According to B3LYP-D4/C-PCM with no outer waters, [RuI(H$_{2}$O)$_{5}$]+ in water (octahedrally coordinated, singlet spin state) has a maximum harmonic vibrational wavenumber of 3804 cm⁻¹.
At the harmonic transition-state theory on rev-vdW-DF2 level, the reaction Ni(CH2CHCH2)(Cp)* → Ni(CH2CHCH2)* + (Cp)* on Si-terminated NiSi2(111) precovered with 5.2 CH2CHCH2 per nm² (A = 1.15 nm²) (remark: this method missed its lab check on clean surfaces' barriers; the surface itself rearranges; the layer rearranges into a lower form than its reference; counts from the reactant's rearranged layer; the top may be too high, as its layer is in a higher form than the reactant's; the search may have missed a lower arrangement of the layer; a lower path may have been missed; only an estimate, as no saddle converged; may be too fast, as any rise to the separated fragments isn't counted) shows a log10 of the forward rate constant in s⁻¹ at 200 °C of -32.4, a log10 of the forward rate constant in s⁻¹ at 300 °C of -24.5 and a log10 of the forward rate constant in s⁻¹ at 400 °C of -19.0.
At the harmonic transition-state theory on r²SCAN+rVV10//rev-vdW-DF2 level, the reaction NiCp(NO)* → Ni(cyclo[CCHCHCHCH])(NO)* + H* on Al-terminated NiAl(100) (remark: the same calculation in rev-vdW-DF2 missed its lab check on barriers; it probably has a faster way to split) shows a log₁₀ of the surface reaction probability per collision from the gas phase at 300 °C of 0.0.
At the HSE06+D3(BJ) level, a near-interface oxygen interstitial in a-SiO$_{2}$/ML-MoS$_{2}$ (0.2 Å into the monolayer MoS2 from interface 1, bonded to 1 S at charge 0, bonded to 1 S at charge -2, Fermi level at the VBM of monolayer MoS2, against O2 molecules) (remark: one site in one model; includes a wider rearrangement of the stack; not converged with the cell's size; not checked against measurements) shows a formation energy of the defect with charge q = -2 of 3.85 eV.
According to DD-PBE0 on HSE06 geometries, C substituting for N paired with Hf substituting for Al in w-AlN (charge +1, spin 1/2, about C3v symmetry, nucleus: C with 3 Al at 1.97 Å and 1 Hf at 2.09 Å, part of the defect and with the most spin) has an isotropic HFCC for ¹³C of 55.0 MHz, a ¹³C anisotropic hyperfine parameter b (A∥ = a + 2b) of 58.9 MHz and a net unpaired spin inside the atomic Voronoi polyhedron of 0.650 electrons.
At the r²SCAN on r²SCAN+rVV10 geometries level, the reaction Si-O + HCl → Si-Cl + H-O of one molecule with one Si-O bond in amorphous HfSiO4 (at one 1.62 Å bond picked as typical, with the attacked Si bonded to 4 O, and the leaving O to 2 Si at an angle of 138° to the bond) (remark: barely checked against measurements; a learned potential made the glass; other bonds change too; probably about 0.2 eV too low, to judge by coupled cluster on molecules; the search is unsure in glasses with a metal; includes the molecule's move from another atom, where it may react more easily; the attacked bond doesn't fully break) shows a reaction barrier measured from the molecule's most stable state beside the bond of 0.92 eV.
According to RPBE//r²SCAN+rVV10, the reaction Ga-O-H* + SiH(NMe2)3 → Ga-O-SiH(NMe2)2* + HNMe2 (next cycle's ligand exchange; following O-H* + GaMe3 → O-GaMe2* + CH4 and then O-GaMe2* + H2O → O-GaMe(OH)* + CH4 and then O-GaMe(OH)* + H2O → O-Ga(OH)2* + CH4; the grafted Ga is bonded to one O and one OH of the surface) on α-cristobalite SiO2(101) with 4.9 single silanols per nm² (1.63 nm² cell) (remark: not checked against measurements; includes a rearrangement after desorption; the by-product is still bonded; the starting surface has a lower form) has a desorption energy E$_{des}$ of the gaseous product of -1.18 eV.
According to HSE06 on r²SCAN geometries, an O atom (bonded to 2 In and 2 Zn; 3.20 Å from the defect) at an O vacancy holding two H (charge 0; as two H on metals; the missing O was bonded to 4 In; nearest metals In at 2.1 Å, In at 2.3 Å, In at 2.4 Å, In at 2.8 Å and Zn at 3.7 Å) in amorphous In-Zn oxide (In:Zn = 2:1) (remark: such values missed their lab check; a learned potential made the glass) has a ¹⁷O QCC (C_Q) of -1.97 MHz.
At the r²SCAN-D4//ωB97X-D3(BJ) level, the gas-phase dissociative ionization e⁻ + Zr(NMe2)3(OSiH3) → Zr(NMe2)3⁺ + SiH3O + 2 e⁻ (remark: not checked against measurements) shows a thermochemical onset at 0 K of 10.78 eV.
At the LAK with a full core hole on r²SCAN geometries level, an O atom (neighbours Zn at 1.95 Å (which has 4 O), Zn at 1.96 Å (4 O), Ga at 1.98 Å (5 O), Zn at 2.09 Å (5 O)) in amorphous multicomponent oxide with In, Ga and Zn cations in a mole ratio of 2:1:3 (non-defective cell, melt-quench realization 7, spectrum broadened by 1 eV, photon energies calibrated using the experimental ZnO peak) (remark: such values missed their lab check; a learned potential made the glass) shows an O K-edge XANES peak energy (peak 5 of 6) of 542.0 eV and an O K-edge XANES peak energy (peak 6 of 6) of 543.5 eV.
At the HISS level, As-on-Ga substitution close to the Al$_{2}$O$_{3}$/In$_{0.5}$Ga$_{0.5}$As(001) interface, In$_{0.5}$Ga$_{0.5}$As cation-terminated (3.1 Å from interface 1 into the In$_{0.5}$Ga$_{0.5}$As, whose upper (001) face is cation-terminated and abuts Al$_{2}$O$_{3}$) (remark: one site in one model; the same calculation in HSE06 missed its lab check) shows a thermodynamic charge transition level ε(+2/+1) referenced to the In$_{0.5}$Ga$_{0.5}$As valence band maximum of 0.39 eV.
According to HSE06 on r²SCAN geometries, an O atom (bonded to 4 Zn; 3.94 Å from the defect) at an O vacancy holding one H (charge +1; as H on metal; the missing O was bonded to 4 Zn; nearest metals Zn at 1.9 Å, Zn at 2.0 Å, Zn at 2.0 Å, Zn at 3.0 Å and Zn at 3.5 Å) in a-In-Zn-O (cation ratio In:Zn = 1:3) (remark: such values missed their lab check; a learned potential made the glass) has a ¹⁷O QCC (C_Q) of -2.01 MHz.
At the HISS + one-dimensional multiphonon theory with HSE06 coupling level, Sc substituting for Si paired with interstitial H in 4H-SiC (space group P6$_{3}$mc) (at the k site of the Si sublattice, magnetization 1 μB (charge state -1) and 0 μB (charge state -2), metastable geometry in charge state -1) (remark: one charge is never the lowest (negative U); such values missed their lab check badly, and real capture can be far faster) shows a direct NMP electron capture cross section, 300 K, charge state -1 of 2.4e-18 cm².
At the HISS level, a vacancy on the Ti sublattice in tetragonal SrTiO$_{3}$ (total magnetic moment 1 μB for q = -1 and 0 μB for q = -2, metastable configuration at q = -2) (remark: one charge is never the lowest (negative U); depends on the cell's size; may include a distortion of the host itself; such values missed their lab check) shows a reorganisation energy λ for q = -1, starting at the q = -2 equilibrium geometry of 1.55 eV, a Huang–Rhys factor in charge state -1, starting from the geometry of charge state -2 of 37, an effective harmonic phonon energy of the q = -1 potential energy curve in the -1/-2 configuration coordinate diagram of 37 meV, a reorganisation energy λ for q = -2, starting at the q = -1 equilibrium geometry of 1.61 eV, a Huang–Rhys factor in charge state -2, starting from the geometry of charge state -1 of 38 and an effective harmonic phonon energy of the q = -2 potential energy curve in the -1/-2 configuration coordinate diagram of 37 meV.
At the PBEsol on r²SCAN geometries level, a recoiling Sb atom in GaSb (space group F-43m) (bonded to 4 Ga, 144-atom cell at 0 K, kicked along [-0.08 -1 -0.75], 33° from pointing at a bonded neighbour, on a line that passes 0.7 Å from the Sb atom 4.3 Å ahead, one trajectory after a recoil of 17.2 eV) (remark: not checked against measurements) shows a stored defect energy after relaxation of 2.85 eV.
At the r²SCAN+rVV10 level, trisilylamine adsorbed on bare GaN(10-10) (coverage 1.01 per nm², intact) (remark: at best metastable, as a reacted form is lower in r2SCAN+rVV10) shows a total Bader charge summed over the adsorbate atoms, net of nuclear charge of 0.06 e and a change in vacuum level on adsorption of -0.72 eV.